CsAsCl4 (Pbcm, No. 57) | r²SCAN | formation energy: -1.34 eV per atom
Cu2GaAlS4 (I-4, No. 82), temperature: 300 | HSE | lattice thermal conductivity along c at 300 K by the Boltzmann equation in HSE06: 7.09 W/(m K)
BaMgTe2 (Pnma, No. 62) | r2SCAN+rVV10 | volume: 34.8 Å³ per atom
Ba2Pt (R-3m, No. 166) | r²SCAN | formation energy: -0.73 eV per atom